DFT results

compound & space group & method & remark & result \\
\hline
HLi₃O₄S & P2₁/m & r²SCAN+rVV10 shifted to the HSE06 gap & - & E_onset (direct absorption, α = 1/μm) 6.89 eV; theoretical energy difference ΔE (absorption onset minus band gap) 0.29 eV; E_onset (direct absorption, α = 10/μm) 7.08 eV; α_dir(589 nm) 0.00 per μm; ideal solar cell efficiency for a 0.5 μm thick absorber with direct absorption only 0.0 % \\
Ag₂F₈PdTl & Cmmm & HSE06 & - & theoretical smallest direct gap 1.66 eV \\
GeMnRh₂ & P4/mmm & r2SCAN & - & intraband plasma frequency 3.34 eV; RMS Fermi velocity 4.20 ×10⁵ m/s; product of resistivity and mean free path 20.0 ×10⁻¹⁶ Ω m²; min. plasma freq. 2.61 eV; max. plasma freq. 4.45 eV; ρλ along the most favorable axis 11.7 ×10⁻¹⁶ Ω m² \\
Ba₄SnTe₅ & I4/mmm & r²SCAN+rVV10 & - & splitting of the top two valence bands 0.64 eV \\
C₁₀H₂₀MnO₁₂ & P1̄ & r²SCAN+U+rVV10 & - & effective density of states for holes at T = 300 K 2.1e+20 cm⁻³; spacing between the uppermost valence band and the next one of like spin 0.26 eV; energy offset to the valence-band maximum of the other spin channel 0.02 eV \\
Ba₂F₈Hf & Pnma & r2SCAN & - & cell volume per atom 14.7 Å³ per atom \\
GaSc₆Zn₃ & P2₁/m & r2SCAN & - & cell volume per atom 19.7 Å³ per atom \\
SrSc2Pd3 & P4/mmm & r2SCAN & - & theoretical VBM–CBM gap 0.00 eV \\
Cl₆InPbPu & P3̄1c & r²SCAN+U & - & energy above the convex hull 43 meV atom⁻¹; theoretical density 4.17 g/cc \\
CeK₃Te₈Y₃ & R3̄m & r²SCAN+rVV10 & - & NN Y–Te separation 3.08 Å; NN Ce–Te separation 3.10 Å; NN K–Te separation 3.48 Å \\
BCu₃Ni₃Zn₂ & P6̄2m & r2SCAN & - & reflectance at a wavelength of 450 nm 55 %; reflectance at a wavelength of 550 nm 63 %; reflectance at a wavelength of 633 nm 57 %; reflectance at a wavelength of 650 nm 56 % \\
AlCuPd₂Sc₄ & R3̄m & r2SCAN & - & density of electronic states at ε_F 0.55 per eV per atom \\
Sc2Mg5In & Amm2 & r2SCAN & - & spectral width of the hyperbolic regime 0.00 eV; average interband ε₂ between 800 and 2500 nm 38 \\
Ba3AcIr2O9 & P63/mmc & r2SCAN & - & NN Ir–O separation 1.94 Å; NN Ac–O separation 2.42 Å; NN Ba–O separation 2.75 Å \\
Fe₃Mo & Fm3̄m & r2SCAN & metallic, and in good metals electrons carry most of the heat & Pugh's ratio B/G 2.17; longitudinal sound velocity 6.11 km/s; v_t 3.26 km/s; mean sound speed 3.65 km/s; Debye temperature (Θ_D) 467 K; κ_min 1.3 W/(m·K) \\
Cl₅CuMnNa & C2/c & r²SCAN+U+rVV10 & - & magnetization M 0.00 Bohr magnetons per atom \\